{"compound": "clean (111) surface of iridium", "system": "band of the symmetric Mo-O stretch of O bonded to Ir and Mo (one mode per cell) at the reacting site before the step MoO2Cl* → MoO2* + Cl* (earlier: MoO2Cl2 dissociates at its bond to Cl), cell area 1.0 nm²", "method": "rev-vdW-DF2", "remark": "such values missed their lab check in r2SCAN+rVV10", "harmonic wavenumber [cm-1]": 787}
{"compound": "cation-codoped polar orthorhombic ZrO2 containing Mg (6.25% of cation sites) and Mo (6.25% of cation sites)", "system": "σ = 0, Zr28Mg2Mo2O64 SQS (one configuration), homogeneous P reversal through Pbcm, O anions traversing the metal planes", "method": "r²SCAN+rVV10", "volume per cation site (at the transition state) [Å³]": 32.76, "computed band gap (at the transition state) [eV]": 2.22}